Calculated properties

When Lu2HfS5 (P-1) is calculated with r²SCAN+D4, the shear modulus is 24 GPa and the Young's modulus is 58 GPa.

When BaIrSi (P4/nmm) is calculated with DFT-r2SCAN, the shear modulus is 24 GPa and the Young's modulus is 58 GPa.

When YAl2 (Fd-3m) is calculated with DFT-r2SCAN, the shear modulus is 69 GPa and the Young's modulus is 163 GPa.

We ran DFT-r2SCAN on BaSrGeSi$_{3}$ (Pnma) and found that its shear modulus is 24 GPa and its Young's modulus is 60 GPa.